formula & symmetry & system & theory & result \\
\hline
ZrNi2Al5 & I4/mmm & (100) surface, 10.0 Å film & r2SCAN+SOC & DOS near E$_F$ (about ±0.2 eV) 0.408 states/eV per atom \\
MgHgZn$_2$Te$_4$ & R3m, rhombohedral & neutral antisite zinc on the magnesium sublattice, 32-site supercell & HSE & calculated width of the largest electronic gap close to E$_F$ 1.257 eV; calculated HOMO-LUMO gap 1.257 eV \\
FeCoB2 & Amm2 & under +2% of biaxial strain in the (100) plane (on the ordered crystal's own axes) & GGA-PBEsol & DOS near E$_F$ (about ±0.4 eV) 0.735 states/eV per atom; spin polarization P close to the Fermi level -21.11 %; largest single-site spin moment (m$_{max}$) 1.004 μB \\
Cs₂ThH₂S₄(110) & P1̄ & film thickness 6.5 Å & HSE & distance between the top and bottom atomic planes of the slab 7.114 Å; shortest interatomic distance 1.346 Å \\